DFT results

| Formula | System | Functional | Remark | Result |
|---|---|---|---|---|
| aluminum vacancy at the aluminum/lithium-terminated (111) face of Al3Li in the L12 structure | surface atoms repositioned to the most stable arrangement identified in the cell of the ideal termination | r2SCAN | this method missed its lab check on pure metals' adatoms; its lowest form is Al vacancy plus Li on Al's site plus Al on Li's site; a lower form of the defect may exist; this form of the face wouldn't be stable in equilibrium | diffusion barrier E_m along [10-1] 0.64 eV; Q_∥ (E_f + E_m) for diffusion parallel to [10-1], stoichiometric crystal at 300 °C 0.87 eV; E_TS − E(lowest metastable state) on the migration path along [10-1] 0.59 eV; migration barrier across [10-1] 0.77 eV; sum of formation and migration energies for diffusion across [10-1], stoichiometric composition at 300 °C 0.99 eV; transition-state energy above the lowest-lying metastable state on the migration path across [10-1] 0.71 eV |
| NH2/NH3-terminated AlN(0001) (3:1, one adsorbate on each top Al atom) | surface Al atom (bonded to 3 N, and to F of the adsorbate; 1.9 Å below the adsorbate-free surface's top heavy atom) beside reacted XeF2 (split into Xe (with no bond to the surface), F (with no bond to the surface) and F (on Al)), coverage 1.00 × 10¹⁴ cm⁻² | r2SCAN ΔSCF on r2SCAN+rVV10 geometries | its lab check passed, but had no case like this; the slab has an unscreened polarization field; other products may be lower | final-state (screening) contribution to the Al 2p3/2 binding energy shift from the substrate line 0.29 eV |
| pair of neutral P and Cr atoms in vacuum | classical trajectories on the repulsive branch of the lowest potential curve found, Cr impinging on stationary P, laboratory impact energy | scalar-relativistic r2SCAN | not checked against measurements | nuclear stopping cross-section ε_n at an incident energy of 268 eV 382 eV Å²; nuclear stopping cross-section ε_n at an incident energy of 804 eV 689 eV Å²; nuclear stopping cross-section ε_n at an incident energy of 2679 eV 1080 eV Å²; nuclear stopping cross-section ε_n at an incident energy of 8036 eV 1460 eV Å² |
| reaction GaH3(CO)(g) + e⁻ → GaH2(CO)⁺(g) + H⁻(g) + e⁻ | - | CCSD(T)//ωB97X-D3(BJ) | not checked against measurements | 0 K thermochemical limit for the reaction 9.26 eV |
| gadolinium-doped wurtzite GaN (16.7% of cation sites) | zero stress, single Ga40Gd8N48 SQS, homogeneous polarization switching via the nonpolar h-BN-like phase | HSE06 on r2SCAN+rVV10 geometries | not checked against measurements | ΔE_sw (switching barrier) 377.6 meV per formula unit |
| amorphous indium gallium zinc oxide with an atomic ratio of In:Ga:Zn = 1:3:2 | H atom (neighbours Ga at 1.64 Å (which has 3 O), Zn at 1.71 Å (3 O); nearest O at 2.72 and 2.73 Å) at an O vacancy holding two H (charge 0; as two H on metals; the missing O was bonded to 2 Ga and 1 Zn; nearest metals Ga at 1.7 Å, Zn at 2.0 Å, Ga at 2.0 Å, Ga at 3.1 Å and In at 3.4 Å) | HSE06 on r2SCAN geometries | such values missed their lab check, which had only other elements; a learned potential made the glass | ²H quadrupole coupling constant C_Q 0.102 MHz; η (EFG) 0.01 |
| low-density amorphous structure of InGaZnO4 at 4.75 grams per cubic centimetre | O atom (bonded to 3 In and 1 Zn; 2.86 Å from the defect) at an O vacancy holding one H (charge -1; as H on metal; the missing O was bonded to 2 In and 1 Ga; nearest metals Ga at 1.7 Å, In at 2.6 Å, Ga at 3.2 Å, Zn at 3.3 Å and In at 3.5 Å) | r2SCAN | not checked against measurements; a learned potential made the glass; it may ionize in a larger cell; metals trap two of the electrons, and in HSE06 such forms are almost never as stable as charge +1; without the cell's charged background, about 0.2 eV higher per unit of positive charge; with the core hole its sign may differ | O 1s BE shift (initial state only) vs. mean O BE of the defect-free film 0.24 eV; initial-state chemical shift of the O 1s XPS binding energy from the same atom's defect-free value 0.19 eV |
| ZrO2:C (Pca2₁, C on 6.25% of cation sites) | σ = 0, Zr30C2O64 SQS (one configuration), monodomain, direction 1 = longest axis, direction 3 = +P defined from the fluorite structure | HSE06 | not checked against measurements | elastic tensor component C11 310 GPa; elastic tensor component C22 359 GPa; elastic tensor component C33 371 GPa; elastic tensor component C23 121 GPa; elastic tensor component C13 97 GPa; elastic tensor component C12 113 GPa |
| N dangling bond (back-bonded to two Si atoms) with added F near the Si4O5N2/Si(001) interface | depth in a-Si4O5N2 = 3.7 Å, relative to interface 2 | HISS | one site in one model; the site was built around H, so may be tight; a lower structure may be missing; not checked against measurements | ΔE_rxn for passivation (ref. molecular F2, E_F at Si midgap, neg. = exothermic) -1.64 eV; passivation reaction energy ΔE_r (products minus reactants, HF source, 1/2 H2 by-product, E_F at mid-gap of Si) 1.40 eV |
| H interstitial in 1:3:6 (In:Ga:Zn) amorphous In-Ga-Zn oxide | electron chemical potential at the CBM, ½H2 as the reservoir | r2SCAN | a learned potential made the glass; not checked against measurements | SD of E_form over sites (charge state +1) 0.21 eV; σ(E_form) over sites (q = -1, hydride only at q = -1) 0.32 eV |
| O-site vacancy in 5:1 In:Zn amorphous oxide (cation atomic ratio) | realization no. 6 of the 174-atom cell, electron chemical potential at the CBM, atomic reference ½O2 | HSE06 | a learned potential made the glass; not checked against measurements | sum of the lowest formation energy and the long-range migration barrier, charge +2 2.53 eV |
| structural model 4 of SiO2 on (001)-oriented Si | Si atom (bonded to 3 Si at 2.33 to 2.36 Å; 0.0 Å from the defect's centre; 1.1 Å into the Si from the interface) at a Si dangling bond (backed by three Si, a centre of the Pb family) (charge -1; 1.1 Å into the Si from the interface) in a stack | HSE06 ΔSCF | atoms' shifts narrowly missed their lab check; one small model of the interface; the frozen core made Si's shifts 12% too large in test molecules | defect-induced shift in the Si 2p binding energy of the same atom -1.66 eV |